DFT results

ordered W$_{0.5}$Mo$_{0.5}$Te$_{2}$ in #51, uniaxial [001] strain of -0.5%; rVV10; strain energy per atom 0.226 meV atom⁻¹; uniaxial stress (tension positive) -0.546 GPa